Calculated properties

| formula | symmetry | system | theory | remark | result | expt. |
|---|---|---|---|---|---|---|
| monoclinic Cd2Si2PAs3 | C2, monoclinic | - | DFT-LDA | - | calculated largest gap near E_F 0.721 eV; calculated E_gap (HOMO-LUMO) 0.721 eV | - |
| Pt5Se2S2 | Pc | - | HSE06 hybrid DFT | doubtful: it includes the strain energy of another functional's geometry | heat of formation -0.44 eV per atom | - |
| cubic Ni4PdS8 | F-43m, cubic | - | TASK | - | electronic density of states near the Fermi level (within about 0.4 eV) 0.445 states/eV per atom | - |
| Mn2ZnO6 | P-31m | - | MS-PBEl | - | electronic density of states near the Fermi level (within about 0.4 eV) 0.431 states/eV per atom; degree of spin polarisation around E_F 97.79 %; max. atomic spin moment m_s 2.450 Bohr magnetons | - |
| Ba2AgCu | P21/m | (010) surface, 4.6 Å film | r2SCAN+rVV10 | - | γ_surf 0.55 J m⁻² | - |
| cation-ordered rock-salt NbLi3O4 | - | Fe substitutional on Nb, sublattice concentration 1/4 | v2-sregTM | - | total magnetic moment per cell 3 Bohr magnetons; max. atomic spin moment m_s 2.205 Bohr magnetons | - |
| rock-salt MgSe | Fm-3m | - | HSE06 hybrid DFT | - | strong optical absorption onset E_onset at 10 μm⁻¹ 4.573 eV; reflectivity at 589 nm 18.52 %; refractive index at a wavelength of 589 nm 2.510; 589 nm extinction coefficient 0.000; refractive index at a wavelength of 193 nm 2.862; 193 nm extinction coefficient 2.789 | refractive index = 2.48 (halite type, at 589 nm) |
| rhombohedral SnSb2Te4 | R-3m, rhombohedral | Na substitutional on Sb, sublattice concentration 1/8 | rVV10 | - | ΔE_sub -0.78 eV | - |
| CaFeSn3 | I4mm | (100) surface, 9.4 Å film | r2SCAN meta-GGA | doubtful: the cells may differ in a second way, such as a distortion that only some of them made, so their differences needn't come from the stated change | vacuum work function 3.99 eV | - |
| V5RhPt4 | P4/mmm | (110) surface, 3.8 Å film | optB88-vdW | - | electronic density of states near the Fermi level (within about 0.2 eV) 1.320 states/eV per atom | - |
| tetragonal CoNb8 | I4/mmm, tetragonal | - | GGA-PBEsol | - | volume per atom 16.7 Å^3/atom | - |
| Mg4SiGeSe8 | F-43m | - | PET-MAD-S 1.6 (machine-learned potential) | - | Voigt–Reuss–Hill shear modulus 33.60 GPa; isotropic Young's modulus in the Voigt–Reuss–Hill (VRH) scheme 85.34 GPa; highest zone-center phonon frequency of the computed cell 372.8 cm^-1; E_mix (ref. Mg2SiSe4 and Mg2GeSe4, both Fd-3m) 1.077 meV/atom; Voigt-Reuss-Hill Poisson ratio ν_VRH 0.270; v_L (polycrystal) 4.947 km s⁻¹ | - |
| M-NbGdO4 | - | C substitutional on O (3-fold site), sublattice concentration 1/16 | GGA-PBEsol | doubtful: a label or description may not fit the structure that was computed | lattice constant a 7.778 angstrom; c-axis length 5.409 angstrom; average distance from the dopant site to its nearest neighbor 2.058 angstrom | - |
| Ca2WO5 | C2 | - | mBEEF | - | heat of formation -2.93 eV per atom | - |
| tetragonal MoZrBa2O6 | I4/mmm, tetragonal | neutral Ba-site vacancy, 30-atom simulation cell | r2SCAN meta-GGA | - | average outward displacement of the defect's nearest neighbors 0.038 angstrom; greatest distance moved by any host atom 0.090 angstrom | - |
| monoclinic Bi2Cu2LaS2O4 | C2/m, monoclinic | - | SG4 | - | electronic density of states near the Fermi level (within about 0.4 eV) 0.369 states/eV per atom | - |
| triclinic Zr4Hf2S3 | P-1, triclinic | - | r2SCAN meta-GGA | - | speed of sound (shear waves, polycrystal) 2.769 km s⁻¹; Θ_D (elastic) 339.8 K | - |
| orthorhombic Cu10MgSr | Pmmm, orthorhombic | Pd substitutional on Cu (site 4 of 5), sublattice concentration 1/40 | r2SCAN meta-GGA | - | electronic density of states near the Fermi level (within about 0.4 eV) 0.334 states/eV per atom | - |
| Fe3Co3Ga2 | Pmmm | neutral Co-on-Ga antisite, 32-atom cell, from the pure elements | GGA-PBEsol | - | defect formation enthalpy ΔH_f 0.80 eV | - |
| triclinic MoOI2Cl2 | P1, triclinic | - | r2SCAN+rVV10 | - | crystallographic density D_x 4.531 g/cm^3; average nearest-neighbor distance ⟨d_NN⟩ 2.243 angstrom; mean nearest-neighbour (NN) separation for chlorine 2.316 angstrom; mean nearest-neighbour (NN) separation for iodine 2.687 angstrom | - |
| (100) tetragonal Cu7Ag surface | I4/mmm, tetragonal | 5.5 Å slab | MACE-MPA-0 (machine-learned potential) | - | γ_surf 1.25 J m⁻² | - |
| Ca2SF2 | P-3m1 | (10-11) surface, 9.0 Å film | r2SCAN meta-GGA | - | γ_surf 1.31 J m⁻² | - |
| ilmenite-type ZnSiO3 | - | In substitutional on Zn, sublattice concentration 1/8 | HSE06 hybrid DFT | doubtful | total magnetic moment per cell 0.000 Bohr magnetons; max. atomic spin moment m_s 0.000 Bohr magnetons | - |
| monoclinic Ti4HfC2N3 | C2/m, monoclinic | - | r2SCAN+SOC | - | electronic density of states near the Fermi level (within about 0.2 eV) 0.320 states/eV per atom | - |